First-principles data

Y3Ni2 (space group R-3) by DFT (r2SCAN) → crystallographic density Dx 5.66 g/cm3, signed distance to the hull of all other phases (positive above) 29 meV atom⁻¹, cohesive energy of the solid 4.61 eV per atom, N(EF) 1.07 per eV per atom [observed: Y3Ni2 (P41212): density 5.52 g/cm³ (X-ray density, X-ray diffraction)]
AlIBr4 (space group C2) by rev-vdW-DF2 → crystallographic density Dx 3.69 g/cm3, signed distance to the hull of all other phases (positive above) 47 meV atom⁻¹
Cs2RbCl2 (space group R-3m) by rev-vdW-DF2 → crystallographic density Dx 2.79 g/cm3, signed distance to the hull of all other phases (positive above) 58 meV atom⁻¹, N(EF) 0.27 per eV per atom
Mg3(PO4)2 (space group R3) by DFT (r2SCAN) → crystallographic density Dx 2.55 g/cm3, cohesive energy of the solid 5.43 eV per atom [observed: Mg3(PO4)2 (farringtonite, P21/c): density 2.74 g/cm³ (measured specific gravity)]
ThPo (space group P-6m2) by r2SCAN+rVV10 → crystallographic density Dx 10.97 g/cm3, signed distance to the hull of all other phases (positive above) 52 meV atom⁻¹, cohesive energy of the solid 5.28 eV per atom, N(EF) 0.26 per eV per atom
Sc2MgTl (space group Fm-3m) by DFT-PBEsol → crystallographic density Dx 6.03 g/cm3, N(EF) 1.05 per eV per atom
Ta4NiSi (space group P4/nbm) by DFT (LDA) → crystallographic density Dx 14.77 g/cm3, N(EF) 0.47 per eV per atom
BaMo2P2 (space group I4/mmm) by DFT (r2SCAN) → crystallographic density Dx 6.20 g/cm3, signed distance to the hull of all other phases (positive above) 20 meV atom⁻¹, cohesive energy of the solid 4.79 eV per atom, N(EF) 0.50 per eV per atom
α-CsPbI3 (space group Pm-3m) by r2SCAN+rVV10 → crystallographic density Dx 4.86 g/cm3, signed distance to the hull of all other phases (positive above) 59 meV atom⁻¹, cohesive energy of the solid 2.79 eV per atom
NaBaRh4As4 (space group Cmmm) by r2SCAN+rVV10 → crystallographic density Dx 7.14 g/cm3, signed distance to the hull of all other phases (positive above) -9 meV atom⁻¹, cohesive energy of the solid 4.66 eV per atom, N(EF) 0.36 per eV per atom
NaBi3O4Br2 (space group Amm2) by DFT (r2SCAN) → crystallographic density Dx 7.38 g/cm3, signed distance to the hull of all other phases (positive above) -29 meV atom⁻¹, cohesive energy of the solid 3.60 eV per atom
RbLi3Cl4 (space group Pmmm) by r2SCAN+rVV10 → crystallographic density Dx 2.45 g/cm3, signed distance to the hull of all other phases (positive above) 45 meV atom⁻¹, cohesive energy of the solid 3.49 eV per atom
Li3CuCl4 (space group Pm-3m) by r2SCAN+rVV10 → crystallographic density Dx 2.88 g/cm3, signed distance to the hull of all other phases (positive above) 46 meV atom⁻¹, cohesive energy of the solid 3.49 eV per atom
Pd2FeSn (space group Fm-3m) by DFT (r2SCAN) → crystallographic density Dx 10.17 g/cm3, signed distance to the hull of all other phases (positive above) 129 meV atom⁻¹, cohesive energy of the solid 4.30 eV per atom, N(EF) 0.55 per eV per atom
YbCdPb (space group P63mc) by DFT (r2SCAN) → crystallographic density Dx 10.07 g/cm3, signed distance to the hull of all other phases (positive above) -18 meV atom⁻¹, cohesive energy of the solid 2.44 eV per atom, N(EF) 0.25 per eV per atom
LiNi2FeO4 (space group Imma) by r2SCAN+U → crystallographic density Dx 5.65 g/cm3, signed distance to the hull of all other phases (positive above) 30 meV atom⁻¹
Li3CuZn5 (space group P-3m1) by DFT (r2SCAN) → crystallographic density Dx 5.08 g/cm3, signed distance to the hull of all other phases (positive above) 24 meV atom⁻¹, cohesive energy of the solid 1.95 eV per atom, N(EF) 0.37 per eV per atom
KSnH3 (space group Cm) by r2SCAN+rVV10 → crystallographic density Dx 2.71 g/cm3, cohesive energy of the solid 2.37 eV per atom
SnIF (space group Pnma) by r2SCAN+rVV10 → crystallographic density Dx 5.28 g/cm3, signed distance to the hull of all other phases (positive above) 12 meV atom⁻¹, cohesive energy of the solid 3.41 eV per atom
HgIn (space group R-3m) by DFT (r2SCAN) → crystallographic density Dx 10.16 g/cm3, signed distance to the hull of all other phases (positive above) -6 meV atom⁻¹, cohesive energy of the solid 1.45 eV per atom, N(EF) 0.43 per eV per atom
beta2-Na2ThF6 by DFT (r2SCAN) → crystallographic density Dx 5.54 g/cm3, cohesive energy of the solid 5.32 eV per atom
LiInI (space group C2/m) by r2SCAN+rVV10 → crystallographic density Dx 4.82 g/cm3, signed distance to the hull of all other phases (positive above) 92 meV atom⁻¹, cohesive energy of the solid 2.73 eV per atom, N(EF) 0.18 per eV per atom
YNiIn (space group P-62m) by DFT (r2SCAN) → crystallographic density Dx 7.26 g/cm3, signed distance to the hull of all other phases (positive above) 3 meV atom⁻¹, cohesive energy of the solid 4.27 eV per atom, N(EF) 0.88 per eV per atom
SnIBr (space group Imma) by r2SCAN+rVV10 → crystallographic density Dx 4.70 g/cm3, signed distance to the hull of all other phases (positive above) 68 meV atom⁻¹, cohesive energy of the solid 2.75 eV per atom
Mn2ON (space group P4/mmm) by DFT (r2SCAN) → crystallographic density Dx 5.79 g/cm3, signed distance to the hull of all other phases (positive above) 66 meV atom⁻¹, cohesive energy of the solid 4.70 eV per atom, N(EF) 0.29 per eV per atom
HgZn2S3 (space group Cmc21) by r2SCAN+rVV10 → crystallographic density Dx 5.59 g/cm3, signed distance to the hull of all other phases (positive above) 17 meV atom⁻¹, cohesive energy of the solid 2.94 eV per atom
YbCu2Si2 (space group I4/mmm) by DFT (r2SCAN) → crystallographic density Dx 7.63 g/cm3, cohesive energy of the solid 4.37 eV per atom, N(EF) 0.52 per eV per atom
ThRhGa (space group P-62m) by r2SCAN+rVV10 → crystallographic density Dx 11.16 g/cm3, signed distance to the hull of all other phases (positive above) -57 meV atom⁻¹, cohesive energy of the solid 6.02 eV per atom, N(EF) 0.57 per eV per atom
SrBeGe (space group P63/mmc) by r2SCAN+rVV10 → crystallographic density Dx 4.30 g/cm3, signed distance to the hull of all other phases (positive above) 29 meV atom⁻¹, cohesive energy of the solid 3.76 eV per atom, N(EF) 0.21 per eV per atom
Sc4BCl6 (space group Pbam) by r2SCAN+rVV10 → crystallographic density Dx 2.61 g/cm3, signed distance to the hull of all other phases (positive above) 0 meV atom⁻¹, cohesive energy of the solid 4.91 eV per atom, N(EF) 0.36 per eV per atom
AlB2-type WB2 (space group P6/mmm) by DFT (r2SCAN) → crystallographic density Dx 13.00 g/cm3, signed distance to the hull of all other phases (positive above) 319 meV atom⁻¹, cohesive energy of the solid 6.83 eV per atom, N(EF) 0.43 per eV per atom [observed: WB2 (hexagonal): density 12.75 g/cm³]
calcite-type InBO3 (space group R-3c) by r2SCAN+rVV10 → crystallographic density Dx 5.54 g/cm3, signed distance to the hull of all other phases (positive above) -93 meV atom⁻¹, cohesive energy of the solid 5.84 eV per atom